monoclinic HfO2(-111) hydroxylated with 2.3 nm⁻² terminal OH and 2.3 nm⁻² bridging OH, recoil ejection of Hf from the surface, hafnium at a depth of 2.28 Å from the slab's highest atom, attached through 6 Hf–O bonds, recoiling perpendicularly outward, 0 K, 1.31 nm² cell by r2SCAN molecular dynamics (remark: not checked against measurements; it probably comes clear as an ion, and the cost of making it neutral is counted; may be off, as the trajectory didn't conserve energy well; it passes close to another atom; a weaker kick sends it skimming sideways, and might free it in the end) => threshold recoil energy (at which the Hf leaves as HfO2(OH)) 21.5 eV